DFT results

| compound | case | functional | remark | (+1/0) charge transition level above the VBM of amorphous InGaZn4O7 [eV] |
|---|---|---|---|---|
| interstitial O near the interface of amorphous HfO2 on amorphous InGaZn4O7 | 0.1 Å into the amorphous InGaZn4O7 from interface 2, bonded to 2 O at charge +2, bonded to 1 Ga + 1 Hf + 1 Zn at charge -2 | DFT-r2SCAN | one site in one model; the glass itself may hold the carrier; the same calculation in HSE06 missed its lab check | 0.86 |